Simulation summary

YAu9 (P4/m, tetragonal)
functional: r2SCAN
formation energy: -0.29 eV per atom

Ba2Mn2CuAlP4 (P-4m2)
functional: r2SCAN
density: 4.78 g cm⁻³
decomposition energy ΔEd (compound minus competing phases): -2 meV atom⁻¹
cohesive energy per atom: 4.12 eV per atom

Co2B (I4/mcm)
functional: r2SCAN
density: 8.28 g cm⁻³
decomposition energy ΔEd (compound minus competing phases): 9 meV atom⁻¹
cohesive energy per atom: 5.40 eV per atom
density of states at the Fermi energy: 0.41 per eV per atom
measured: density 8100 kg/m³

Na2CdO2 (C2/c)
functional: r²SCAN+U
density: 4.23 g cm⁻³
decomposition energy ΔEd (compound minus competing phases): -13 meV atom⁻¹